* Sr2GeO4 (Pna21), Cl on O's site, site 4a at 0.14 0.33 0.61: r2SCAN with HSE06 band edges charge-state transition level (+/-) referenced to the VBM 4.10 eV, charge-state transition level (+/-) under the CBM 1.37 eV
* triclinic Ca2ZrTiSi2O10 (P-1), Al dopant on a Zr site: r2SCAN with HSE06 band edges charge-state transition level (+/0) referenced to the VBM 0.97 eV, charge-state transition level (+/0) under the CBM 4.04 eV, charge-state transition level (0/-) referenced to the VBM 1.37 eV, charge-state transition level (0/-) under the CBM 3.64 eV
* Cu3In2GaSe6 (C2), Sn on In's site, site 2b at 0 0.75 0.5: HSE06 charge-state transition level (+/0) referenced to the VBM 0.95 eV, charge-state transition level (+/0) under the CBM 0.00 eV
* Na4CdU3N8 (R-3m), In on Cd's site: r2SCAN with HSE06 band edges (remark: further charges may be stable) charge-state transition level (+/0) referenced to the VBM 1.92 eV, charge-state transition level (+/0) under the CBM 0.36 eV
* Cu2ZnSnSe4 (I-42m), Zn vacancy: r2SCAN with HSE06 band edges (remark: further charges may be stable) charge-state transition level (-/2-) referenced to the VBM 0.20 eV, charge-state transition level (-/2-) under the CBM 0.40 eV
* indium vanadate-V, vanadium-on-In antisite defect: HSE06 (remark: further charges may be stable) charge-state transition level (2+/+) referenced to the VBM 1.76 eV, charge-state transition level (2+/+) under the CBM 1.28 eV, charge-state transition level (+/0) referenced to the VBM 2.37 eV, charge-state transition level (+/0) under the CBM 0.67 eV
* HfZrO4 (Pc), La on Zr's site next to W on Hf's site, an ordered alloy: HSE06 charge-state transition level (-/2-) referenced to the VBM 4.88 eV, charge-state transition level (-/2-) under the CBM 0.70 eV, charge-state transition level (2-/3-) referenced to the VBM 4.96 eV, charge-state transition level (2-/3-) under the CBM 0.63 eV
* diamond cubic silicon (Fd-3m), substitutional Pt paired with substitutional S: HSE06 charge-state transition level (2+/+) referenced to the VBM 0.28 eV, charge-state transition level (2+/+) under the CBM 0.86 eV, charge-state transition level (+/0) referenced to the VBM 0.69 eV, charge-state transition level (+/0) under the CBM 0.46 eV, charge-state transition level (0/2-) referenced to the VBM 1.03 eV, charge-state transition level (0/2-) under the CBM 0.12 eV
* orthorhombic Cd2ZnSe3 (Imm2), F dopant on a Se site, 2b site (0, 0.5, 0.72): HSE06 charge-state transition level (+/0) referenced to the VBM 1.69 eV, charge-state transition level (+/0) under the CBM 0.02 eV
* diamond (carbon), substitutional O paired with substitutional P: HSE06 charge-state transition level (2+/+) referenced to the VBM 0.63 eV, charge-state transition level (2+/+) under the CBM 4.67 eV, charge-state transition level (+/0) referenced to the VBM 2.15 eV, charge-state transition level (+/0) under the CBM 3.16 eV, charge-state transition level (0/-) referenced to the VBM 2.63 eV, charge-state transition level (0/-) under the CBM 2.68 eV
* rhombohedral AgBiSe2 (R-3m), F on Se's site: HSE06 charge-state transition level (+/0) referenced to the VBM 0.72 eV, charge-state transition level (+/0) under the CBM 0.00 eV
* tetragonal InAlSb2 (P-4m2), In monovacancy: HSE06 (remark: further charges may be stable) charge-state transition level (+/-) referenced to the VBM 0.24 eV, charge-state transition level (+/-) under the CBM 1.02 eV, charge-state transition level (-/2-) referenced to the VBM 0.53 eV, charge-state transition level (-/2-) under the CBM 0.73 eV, charge-state transition level (2-/3-) referenced to the VBM 0.86 eV, charge-state transition level (2-/3-) under the CBM 0.40 eV
* monoclinic AgZnInTe3 (Cm), N dopant on a Te site, Wyck. 2a, frac. coords. 0.17 0 0.94: DD-RSH-CAM charge-state transition level (0/-) referenced to the VBM 0.03 eV, charge-state transition level (0/-) under the CBM 1.29 eV
* beta-silicon nitride, P dopant on a Si site: PBE0 charge-state transition level (+/-) referenced to the VBM 4.40 eV
* monoclinic Rb2GeS3 (C2/m), S monovacancy, 4i site at (0.39, 0, 0.59): DD-RSH-CAM (remark: further charges may be stable) charge-state transition level (2+/+) referenced to the VBM 1.38 eV, charge-state transition level (2+/+) under the CBM 3.40 eV, charge-state transition level (+/0) referenced to the VBM 1.91 eV, charge-state transition level (+/0) under the CBM 2.87 eV
* triclinic Te2O3F2 (P-1), O-on-F antisite defect, 2i site at (0.18, 0.46, 0.71): r2SCAN+rVV10 with HSE06 band edges (remark: further charges may be stable) charge-state transition level (+/-) referenced to the VBM 1.43 eV, charge-state transition level (+/-) under the CBM 3.23 eV